Task: estimate the r2SCAN on r2SCAN+rVV10 geometries result for reacted PCl3 (split into Cl2P (on Hf and O) and Cl (on Hf)) on hydroxylated (-111) face of monoclinic-phase HfO2 bearing 2.3 terminal and 2.3 bridging OH groups per square nanometer (surface coverage 0.76 nm⁻²) (remark: other products may be lower).
Answer: E_vac(with adsorbate) − E_vac(without adsorbate) 0.44 eV

Q: What does r2SCAN on r2SCAN+rVV10 geometries give for the adsorbed product of the step O-Sb(OEt)2* + Te(SiMe3)2 → O-Sb(OEt)(Te(SiMe3))* + SiMe3(OEt) (earlier: Sb(OEt)3 binds at O-H and loses OEt as EtOH) on α-cristobalite SiO2(101) slab with single (Q3) silanols at a coverage of 4.9 nm⁻² (surface coverage 0.61 nm⁻²) (remark: the product may have lower forms)?
A: The E_vac(with adsorbate) − E_vac(without adsorbate) is -0.49 eV.